{"compound": "orthorhombic ordered Ga2S2Te0.5Se0.5", "space_group": "Imm2", "method": "mBJ", "remark": "doubtful", "direction-averaged hole mass mh (harmonic mean) [m_e]": 2.843}